DFT results

| crystal | symmetry | system | method | remark | result |
|---|---|---|---|---|---|
| SnSi7 | Amm2, orthorhombic | [001] axis strained uniaxially by +1.5% | PBEsol | - | lowest Γ-point phonon frequency excluding acoustic modes (imaginary reported as negative) 56.47 1/cm; directionally averaged lattice thermal conductivity κ_L at 300 K 38.28 W/(m K); directionally averaged lattice thermal conductivity at 300 K without isotope scattering 41.70 W/(m K) |
| NaIF | I4/mmm, tetragonal | - | LDA | doubtful: it includes the strain energy of another functional's geometry | enthalpy of formation -1.8 eV/atom |